DFT results

DFT-r2SCAN gives MoNaO3 (space group Pm-3m) a charge-current spin polarization Pj (majority spin positive) of 5 %.
DFT-r2SCAN gives MgZn2O3 (space group R3m) a density of 4.76 g/cc, a decomposition energy (negative if stable) of 40 meV atom⁻¹ and a cohesive energy of the solid of 4.24 eV atom⁻¹.